Calculated properties

Ag2CdO4 (I41/amd) was studied in r²SCAN, where its net moment equals 0.00 μB per atom.
Bi2Te (P-3m1) was studied in r²SCAN, where its net moment equals 0.00 μB per atom.
Within HSE, AlTaO4 (P2/c) is found to have a net moment of 0.00 μB per atom.
Within r²SCAN, MgZr$_3$N$_4$ (Pm$\bar{3}$m) is found to have a net moment of 0.00 μB per atom.
Within r²SCAN, Zr$_5$AlGe$_2$N (Cmcm) is found to have a net moment of 0.00 μB per atom.
ZnScSe (P4/nmm) was studied in r²SCAN, where its net moment equals 0.00 μB per atom.
RuBeP (Pnma) was studied in GGA-PBEsol, where its net moment equals 0.00 μB per atom.
greenockite (CdS) was studied in HSE06+D3, where its net moment equals 0.00 μB per atom.
Within r²SCAN, Ti$_2$NbFe$_2$NiAs$_3$ (I$\bar{4}$m2) is found to have a net moment of 0.00 μB per atom.
Within r2SCAN+U, MgTiTeO$_6$ (P312) is found to have a net moment of 0.00 μB per atom.
Within r²SCAN, Na$_2$TlW$_2$Mo$_2$O$_{12}$ (P4$_2$/nnm) is found to have a net moment of 0.00 μB per atom.
Ag$_3$Sn$_2$Ge$_3$As$_6$ (I$\bar{4}$3m) was studied in r²SCAN, where its net moment equals 0.00 μB per atom.
SiO$_2$S (R$\bar{3}$m) was studied in r²SCAN, where its net moment equals 0.00 μB per atom.
Hf3S4 (Pm-3m) was studied in r²SCAN, where its net moment equals 0.00 μB per atom.
Cs$_7$B$_{12}$H$_{12}$ (Pm$\bar{3}$) was studied in r²SCAN (remark: the magnetic order is undecided), where its net moment equals 0.04 μB per atom.
Sc$_{15}$Os$_5$C$_{19}$ (P$\bar{1}$) was studied in r2SCAN+rVV10, where its net moment equals 0.00 μB per atom.
Within r2SCAN+rVV10, Na$_3$PdH$_5$ (P4/mbm) is found to have a net moment of 0.00 μB per atom.
In$_4$Al (I4/m) was studied in r2SCAN+rVV10, where its net moment equals 0.00 μB per atom.
rutile TiO$_2$ (P4$_2$/mnm) was studied in r²SCAN, where its net moment equals 0.00 μB per atom.
Within r²SCAN, CoSn (P6/mmm) is found to have a net moment of 0.00 μB per atom.
Within r2SCAN+rVV10, Ca2YAsSe2 (Immm) is found to have a net moment of 0.00 μB per atom.
NiF$_3$ (C2/c) was studied in r2SCAN+U, where its net moment equals 0.25 μB per atom.
Within r2SCAN+U, YTi$_2$O$_5$ (Pmn2$_1$) is found to have a net moment of 0.00 μB per atom.
Within r2SCAN+rVV10, 3R-MoTe$_2$ is found to have a net moment of 0.00 μB per atom.